Calculated properties

| Formula | Symmetry | Case | Method | Remark | Result | observed |
|---|---|---|---|---|---|---|
| Hf3SnO8 | P-4m2, No. 115 | - | r2SCAN | doubtful | hole effective mass mh* harmonically averaged over directions 1.798 mₑ | - |
| In2GaAlSb4 | P-4m2, No. 115 | - | r2SCAN | - | hole effective mass mh* harmonically averaged over directions 0.073 mₑ | - |
| Mg2Pb3Se5 | I4/mmm | +1.6% uniaxial strain along [100] | optB88-vdW | - | hole effective mass mh* harmonically averaged over directions 0.216 mₑ | - |
| ScGaO3 | C2/m | on the lattice of LuGaO3 | r2SCAN | - | hole effective mass mh* harmonically averaged over directions 1.555 mₑ | - |
| AlB7N8 | Cm | at 1 GPa | GLLB-SC | doubtful | hole effective mass mh* harmonically averaged over directions 1.176 mₑ | - |
| SiCO4 | C222_1, No. 20 | - | PBE | - | hole effective mass mh* harmonically averaged over directions 2.014 mₑ | - |
| BaCa3O4 | C2/m, No. 12 | - | PBE+D3(BJ) | - | hole effective mass mh* harmonically averaged over directions 0.958 mₑ | - |
| Ruddlesden–Popper Ba3Zr2O7 | - | - | PBE | doubtful | hole effective mass mh* harmonically averaged over directions 1.425 mₑ | - |
| WMo3S3Te5 | Cm, No. 8 | sheared by +3.6% between the [010] and [001] axes | SCAN | - | hole effective mass mh* harmonically averaged over directions 2.328 mₑ | - |
| MgCd3ZnTe5 | Cm | +2% biaxial strain in the (001) plane, other dimensions held | r2SCAN | - | hole effective mass mh* harmonically averaged over directions 0.268 mₑ; E(ε) − E(0) 6.829 meV/atom; average of the two in-plane principal stresses (tension taken as positive) 1.697 GPa | - |
| Ge2Sn3SiN8 | Pm | -0.75% biaxial strain in the (100) plane | PBE | doubtful | hole effective mass mh* harmonically averaged over directions 1.995 mₑ | - |
| wurtzite gallium monophosphide | - | - | PBE | - | hole effective mass mh* harmonically averaged over directions 0.242 mₑ; shear modulus (VRH average) 50.58 GPa; Hill-averaged Young's modulus 124.4 GPa; single-crystal elastic constant C11 150.4 GPa; single-crystal elastic constant C12 46.87 GPa | GaP (F-43m): hole mass 0.67 m_e (300 K), Young's modulus 140 GPa; GaP (zincblende, F-43m): shear modulus 58 GPa (isotropic polycrystal average) |
| Sr2OBr2 | Cmmm | on the lattice of Sr2OCl2 | PBE | - | hole effective mass mh* harmonically averaged over directions 1.348 mₑ | - |
| HfTi3O8 | Cmmm, No. 65 | +3% biaxial strain parallel to (100), zero out-of-plane strain | optB88-vdW | - | hole effective mass mh* harmonically averaged over directions 2.551 mₑ | - |
| HfSiC2 | P3m1, No. 156 | -3% (0001) biaxial strain | WC | doubtful | hole effective mass mh* harmonically averaged over directions 1.472 mₑ | - |
| Pb3ICl5 | - | isolated sheet | RPBE | - | hole effective mass mh* harmonically averaged over directions 2.477 mₑ | - |